At the HSE06 level, lead metasilicate in Pm-3m, cubic (-3% isotropic strain within the (001) plane) shows a calculated band gap of 2.69 eV. At the HSE06 level, Cd2HgZn3Se6 in P3m1 shows a calculated band gap of 1.18 eV. According to SCAN0, MgCd₃S₃Se in P3m1, trigonal (+1.2% isotropic strain within the (0001) plane) has a calculated band gap of 2.93 eV. At the HSE12s level, Y3CuSnS7 in P63 (+2% biaxial strain in the (0001) plane) shows a calculated band gap of 2.85 eV. At the evGW@r²SCAN level, rutile GeO2 in P42/mnm shows a calculated band gap of 4.86 eV. Experiment gives GeO2 (P42/mnm) a band gap of 4.6 eV (rutile). At the r²SCAN+D4+SOC level, Cd2Zn3O5 in Cm (+2.4% uniaxial strain along [100], other dimensions held) shows a calculated band gap of 0.48 eV. As measured, Cd0.4Zn0.6O (alloy, wurtzite, P63mc) has an optical gap of 2.95 eV (direct, electrodeposited polycrystalline film, optical transmission). At the LDA+SOC level, Ca₂RhSi in Amm2, orthorhombic shows a calculated band gap of 0.00 eV. According to LDA, ditungsten nitride in Pmmn, orthorhombic has a calculated band gap of 0.00 eV. According to evGW0@r²SCAN, Ba2NF in R-3m (at 2 GPa) has a calculated band gap of 1.92 eV. According to PBEsol+D3(BJ)+SOC, LaZn3Al in I4mm has a calculated band gap of 0.00 eV. At the mTASK level, GaBiS₄ in Cmmm, orthorhombic shows a calculated band gap of 0.00 eV. At the GW (G0W0 from r²SCAN) level, Ga₅As₂Sb₃ in Imm2, orthorhombic shows a calculated band gap of 0.85 eV. At the PBEsol+DMFT level, TiIrSi in P-62m, hexagonal shows a calculated band gap of 0.00 eV. At the HSE06 level, Mg₂RuIn in P6₃/mmc, hexagonal shows a calculated band gap of 0.00 eV. According to HSE06, L12 YAl3 in Pm-3m has a calculated band gap of 0.00 eV. At the HSE06 level, TiCoAl2 in Cmmm shows a calculated band gap of 0.00 eV. According to r²SCAN+rVV10, VNbMo₄ in P-3m1, trigonal has a calculated band gap of 0.00 eV. At the DD-r²SCANH level, Sr₃SbBr₃ in Pm-3m, cubic (same cell size and shape as Sr₃AsBr₃) shows a calculated band gap of 2.61 eV. At the HSE06 level, ZnSbTe in Pmn21 shows a calculated band gap of 0.00 eV. At the PBEsol level, antimony tetroxide in C2/c, monoclinic (same cell size and shape as BiO₂) shows a calculated band gap of 1.66 eV. Experiment gives unstrained SbO2 (phase not stated) an optical gap of 2.95 eV (UV spectroscopy). At the HISS+SOC level, Ga₃AlAs₃P in R3m, rhombohedral shows a calculated band gap of 1.93 eV. At the DD-RSH-CAM level, La₂IBr₅ in Cm, monoclinic shows a calculated band gap of 4.45 eV. According to TASK, Pd₂In₃ in P-3m1, trigonal (uniaxial [11-20] strain of -1%) has a calculated band gap of 0.00 eV. According to PBEsol, Sc₃Se₂S in Immm, orthorhombic (uniaxial [001] strain of +2%) has a calculated band gap of 0.00 eV.